Simulation summary

We ran DFT-r2SCAN on Bi$_5$Ir$_2$O$_{12}$ (C2/m) and found that its bulk modulus is 121 GPa.
When Ca$_5$Te$_4$S (Immm) is calculated with DFT-r2SCAN, the bulk modulus is 43 GPa.
When Sc4Os7Ge6 (Im-3m) is calculated with DFT-r2SCAN, the bulk modulus is 200 GPa.
We ran DFT-r2SCAN on YFe$_2$Si$_2$ (I4/mmm) and found that its bulk modulus is 129 GPa.
We ran DFT-r2SCAN on Ce$_3$Al (P6$_3$/mmc) and found that its bulk modulus is 37 GPa.
When Bi2FeGaO6 (R3) is calculated with DFT-r2SCAN, the bulk modulus is 110 GPa.
When calcium nitride bromide (R$\bar{3}$m) is calculated with DFT-r2SCAN, the bulk modulus is 61 GPa.
When Ti$_3$Mn$_2$Ag (P4/mmm) is calculated with DFT-r2SCAN, the bulk modulus is 151 GPa.
When Mn$_3$Os$_5$ (Cmmm) is calculated with DFT-r2SCAN, the bulk modulus is 266 GPa.
When Zn$_3$MnFe$_8$O$_{16}$ (P$\bar{4}$m2) is calculated with r2SCAN+U, the bulk modulus is 181 GPa.
When NbSi (Pnma) is calculated with DFT-r2SCAN, the bulk modulus is 198 GPa.
We ran DFT-r2SCAN on MgHgSi2As4 (I-4) and found that its bulk modulus is 67 GPa.
When gamma-Sr$_2$GeSe$_4$ is calculated with DFT-r2SCAN, the bulk modulus is 31 GPa.
When molybdenum iron boride (P4/mbm) is calculated with DFT-r2SCAN, the bulk modulus is 288 GPa.
We ran DFT-r2SCAN on Ba3La4O9 (R3) and found that its bulk modulus is 94 GPa.
We ran DFT-r2SCAN on ZrTa$_2$C$_3$ (P$\bar{3}$m1) and found that its bulk modulus is 301 GPa.
When Ca3SbP (Pm-3m) is calculated with r2SCAN+rVV10, the bulk modulus is 42 GPa.
We ran r2SCAN+rVV10 on Zn$_3$MnS$_4$ (P3m1) and found that its bulk modulus is 76 GPa.
When potassium hexaboride (Pm$\bar{3}$m) is calculated with DFT-r2SCAN, the bulk modulus is 139 GPa.
When Ti$_3$V$_2$Mn$_3$ (R3m) is calculated with DFT-r2SCAN, the bulk modulus is 99 GPa.
When wurtzite mercury(II) sulfide is calculated with r2SCAN+rVV10, the bulk modulus is 62 GPa. When HgS (cinnabar) is measured, the bulk modulus is 19.4 GPa (isothermal, powder XRD).
We ran r2SCAN+U on SrCu2O3 (Cmmm) and found that its bulk modulus is 108 GPa.
When BaGeN$_2$ (Cmce) is calculated with DFT-r2SCAN, the bulk modulus is 96 GPa.
We ran r2SCAN+U on Fe6Ti4O15 (P-1) and found that its bulk modulus is 191 GPa.
When Sc$_4$IrAl$_3$ (Pmmm) is calculated with DFT-r2SCAN, the bulk modulus is 98 GPa.
We ran DFT-r2SCAN on Y$_2$Ni$_2$Ga$_7$Ge (I4mm) and found that its bulk modulus is 94 GPa.
We ran DFT-r2SCAN on Pd2Ag5Au2 (P-1) and found that its bulk modulus is 130 GPa.
We ran DFT-r2SCAN on Cu$_2$SiSe$_3$ (Cc) and found that its bulk modulus is 72 GPa.
When iron(II) ultraphosphate (P$\bar{1}$) is calculated with r2SCAN+U, the bulk modulus is 31 GPa.
We ran DFT-r2SCAN on CrMoO$_4$ (Cmmm) and found that its bulk modulus is 247 GPa.
When CsVN2 (Fd-3m) is calculated with DFT-r2SCAN, the bulk modulus is 116 GPa.
We ran DFT-r2SCAN on MnPdGe (P-62m) and found that its bulk modulus is 120 GPa.